Simulation summary

Task: estimate the RPBE result for a Si dangling bond (backed by two N and one O) near the interface of Si4O5N2 on Si(001) (1.9 Å into the amorphous Si4O5N2 from interface 1, total charge 0, reaction: Si-H + NH3 → Si-NH2 + H2) (remark: one path at one site in one model; a route with other bond changes is lower; an end point may not be fully relaxed; more than one step, with one saddle converged; not checked against measurements).
Answer: energy of the transition state with respect to a lone neutral passivated site and a free NH3 molecule 2.79 eV